Simulation summary

Rh3Ru (#139) / PET-OMat-S (machine-learned potential) / ΔE_f: 0.03 eV/atom
CaSc2In3 (P4/mmm) / DFT-PBEsol / ΔE_f: -0.48 eV/atom
As2In6N3P (#157) / DFT-HSE06 (remark: doubtful: it includes the strain energy of another functional's geometry) / ΔE_f: 0.11 eV/atom
Ag2Ca3Mg (#123) / GAM (remark: doubtful: it includes the strain energy of another functional's geometry) / ΔE_f: -0.08 eV/atom